First-principles data

Formula, Symmetry, System, Method, Remark, Result, experiment
NaGdSe2, #166, ε_biax = -1.6% in the (0001) plane, PBEsol, -, volume 24.9 Å^3/atom, -
Hf2Te, I4/mmm, on the lattice of Ti2Te, PBEsol, -, phonon-limited in-plane resistivity ρ_ab at 300 K 19.20 micro-ohm cm; phonon resistivity ρ_ph parallel to c at T = 300 K 13.87 micro-ohm cm; electron-phonon coupling constant λ 0.488; 300 K electron mean free path 6.161 nm, -
YSc6AlN8, #65, -, GW (G₀W₀@HSE06), -, computed band gap 1.23 eV, -
Zr2TaN3, #71, -, PBEsol, -, longitudinal wave speed c_L in a polycrystal 7.154 km/s; transverse sound velocity v_t of the polycrystalline aggregate 3.997 km/s; θ_D from the mean sound velocity 590.6 K, -
Sc6Sn2C, #164, -, PBEsol, -, volume 20.0 Å^3/atom, -
Ba2HgP2, I4/mmm, -, SOGGA, -, volume 33.5 Å^3/atom, -
Ca3Zr2TiN6, #12, -, PBEsol, -, volume 12.4 Å^3/atom, -
IrRhPt10, #12, "(001) in-plane biaxial strain of +4.5%, no out-of-plane cell relaxation", PET-MAD-S 1.6 (machine-learned potential), without LO-TO splitting, top zone-centre optical mode 148 1/cm, -
BaTa2P2, #139, lattice parameters set to BaV2P2 values, PBEsol, -, "bulk resistivity × MFP, c direction 29.88 10⁻¹⁶ Ω m²", -
HfAlS, P4/nmm, on the lattice of HfGaS, HSEsol+SOC, -, computed band gap 0.00 eV, -
Pb, #225, -, PET-OMAD-S (machine-learned potential), -, Hill-averaged shear modulus G_H 8.08 GPa; E_VRH 22.66 GPa; elastic stiffness constant C11 44.44 GPa; elastic stiffness constant C12 36.13 GPa; elastic stiffness constant C44 12.57 GPa; Poisson's ratio ν_H in the Hill approximation 0.403, "shear modulus = 5.4 GPa (approximate), Young's modulus = 16 GPa (fcc, 298 K), C11 = 49.66 GPa (fcc, single crystal, 296 K, adiabatic), C12 = 42.3 GPa (single crystal), C44 = 14.98 GPa (fcc, single crystal, 296 K, adiabatic), Poisson's ratio = 0.43 (approximate)"
Ir3PtCu4, #123, -, PBEsol, -, computed band gap 0.00 eV, -